Computed values

PaHg3Se2Br6 (C2/m, No. 12) by r2SCAN+rVV10 -> occupied Se 4p band center relative to the valence band maximum -2.85 eV, Br 4p orbital occupancy per atom 5.2, occupied Br 4p band center relative to the valence band maximum -3.37 eV
URb4S5 (I4, No. 79) by r2SCAN+rVV10 -> V/N 31.9 Å^3/atom
In6RhCa2 (P-3m1, No. 164) by r²SCAN -> PDOS(EF) of calcium 3d orbitals per eV per atom of Ca 0.40, PDOS(EF) of rhodium 4d orbitals per eV per atom of Rh 0.86, PDOS(EF) of indium 5s orbitals per eV per atom of In 0.085, PDOS(EF) of indium 5p orbitals per eV per atom of In 0.38
MnNiMg6O8 (P4/mmm, No. 123) by r2SCAN+U shifted to the HSE06 gap -> long-wavelength refractive index 1.79, electronic part of the relative permittivity (εel) 3.21, real refractive index (589 nm) 1.82, optical anisotropy Δn in the long-wavelength limit 0.029, optical birefringence at 589 nm 0.035, reciprocal dispersive power 43
double perovskite NbSmSr2O6 by r²SCAN -> C11 225 GPa, C12 117 GPa, C13 87.3 GPa, C22 237 GPa, C23 80.7 GPa, C33 253 GPa
VHCl4 (C2/c, No. 15) by HSE -> computed band-gap energy 2.79 eV
C2H16B9N (P21, No. 4) by r2SCAN+rVV10 -> conduction-band density-of-states effective mass 2.2 m₀, effective density of states for electrons at T = 300 K 8.1e+19 cm⁻³, E_CB2 − E_CB1 0.17 eV, hole effective mass mp* 4.6 m₀, hole density-of-states effective mass 5.6 m₀, effective density of states in the valence band at 300 K 3.3e+20 cm⁻³
ScBi2YO6 (R3, No. 146) by r²SCAN -> V/N 14.8 Å^3/atom
CeGdO2Te (I4mm) by r²SCAN -> Vzz at the Gd nucleus 16.1 ×10²¹ V/m², (Vxx − Vyy)/Vzz at the Gd site 0.04, magnitude of the Gd quadrupole coupling constant 493 MHz, highest nuclear quadrupole resonance frequency of gadolinium 247 MHz, Vzz at the O nucleus -0.94 ×10²¹ V/m², (Vxx − Vyy)/Vzz at the O site 0.16
In2Pt9V (P4/mmm, No. 123) by r²SCAN -> heat of formation -0.49 eV/atom
ZrAg2CaF8 (I-4, No. 82) by r2SCAN shifted to the HSE06 gap -> direct-transition absorption onset at α = 1 × 10⁴ cm⁻¹ 5.22 eV, computed blueshift of the absorption onset from the bandgap 0.85 eV, direct-transition absorption onset at α = 10 × 10⁴ cm⁻¹ 6.75 eV, direct optical absorption coefficient α at λ = 589 nm 0.00 per μm, ideal solar cell efficiency for a 0.5 μm thick absorber with direct absorption only 0.0 %
Li2Rh (P6/mmm) by r²SCAN -> perceptual lightness L* 86, a* value 0.00, CIELAB b* 0.00, chroma in the CIE L*a*b* colour space 0.00